crystal, symmetry, theory, result
Cs2WI2Cl4, I4/mmm, r²SCAN+U+rVV10, hole mass (in the ab plane) 2.4 m_e; hole mass (along c) 4.3 m_e
HfPdCu, P4/nmm, r²SCAN, mean Bader basin volume (Hf) 13.3 Å³; mean Bader basin volume (Pd) 19.0 Å³; mean Bader basin volume (Cu) 15.7 Å³
KNa(BH4)2, R-3m, r²SCAN, hole mass (in the ab plane) 4.2 m_e; hole mass (along c) 11 m_e
C24H34N2O10, P-1, r²SCAN+rVV10, computed least direct gap 3.10 eV
SrAg(HF2)F4, P-1, HSE06, computed least direct gap 3.95 eV; computed band gap with spin-orbit coupling 3.93 eV
NpSe4Cl6, P-1, r²SCAN+rVV10, electron density of states mass 5.5 m_e; effective density of conduction states at 300 K 3.2e+20 per cm³; distance to the next conduction band of its spin 0.88 eV; distance to the conduction bottom of the other spin 0.02 eV; hole mass 12 m_e; hole density of states mass 6.5 m_e
ScCoZn11, C2/m, r²SCAN, field gradient Vzz (Sc) -1.69 ×10²¹ V/m²; field gradient's asymmetry (Sc) 0.09; quadrupole coupling size (Sc) 9.01 MHz; highest NQR line (Sc) 1.93 MHz; field gradient Vzz (Co) 2.15 ×10²¹ V/m²; field gradient's asymmetry (Co) 0.67
Ta2VPt, P4_2/mmc, r²SCAN, interband ε2 (0.5 eV) 101; interband ε2 (0.75 eV) 65; interband ε2 (1 eV) 57; interband ε2 (1.25 eV) 48; interband ε2 (1.5 eV) 39; interband ε2 (2 eV) 34
Tl3Sc(BO3)2, P-3m1, r²SCAN, quadrupole coupling size (B) 2.63 MHz; highest NQR line (B) 1.32 MHz; field gradient Vzz (O) -5.01 ×10²¹ V/m²; field gradient's asymmetry (O) 0.84; quadrupole coupling size (O) 3.10 MHz; highest NQR line (O) 0.842 MHz
GeSi7, P-43m, r²SCAN + SOC, valence split off energy 0.082 eV; valence spin splitting 0.00 meV; conduction spin splitting 0.00 meV
KZnP3O9, R3, r²SCAN, mean electron effective mass 0.54 m_e
C13H18BrNO2, P2_1, r²SCAN+rVV10, nearest neighbours (H–O) 0.99 Å; nearest neighbours (H–N) 1.03 Å; nearest neighbours (C–H) 1.08 Å; nearest neighbours (C–O) 1.22 Å; nearest neighbours (C–C) 1.39 Å; nearest neighbours (H–Br) 2.20 Å